DFT results

## Ba3CuPdO5 in Cmmm
DFT-r2SCAN results
largest local moment: 0.48 μB
μ0M: 0.00 T
ferromagnetic stabilization energy relative to the lowest competing magnetic order: -73 meV per magnetic atom

## ScIrAs in Pnma
DFT-r2SCAN results
volume: 16 Å3/atom

## Li5Mg3MoO8F in R3
DFT-r2SCAN results
volume: 9 Å3/atom

## Cs3NiO2(O2)2 in P-1
r²SCAN+U results
remark: the magnetic order is undecided
largest local moment: 0.78 μB
μ0M: 0.10 T
ferromagnetic stabilization energy relative to the lowest competing magnetic order: -3 meV per magnetic atom

## Cu2Sb in P4/nmm
DFT-r2SCAN results
density: 8.53 g cm⁻³
energy relative to competing phases: 31 meV per atom
cohesive energy: 3.41 eV atom⁻¹
total density of states (TDOS) at EF: 0.27 per eV per atom
experiment: density = 8.339 g/cm³

## Ba2ZrGeO6 in Fm-3m
DFT-r2SCAN results
density: 6.71 g cm⁻³
energy relative to competing phases: 32 meV per atom
cohesive energy: 6.09 eV atom⁻¹

## ScFe4Al8 in I4/mmm
DFT-r2SCAN results
formation energy from the elements: -0.4 eV atom⁻¹

## AsTeCl in P63mc
vdW-DF-cx results
exfoliation energy: 24.4 meV/Å^2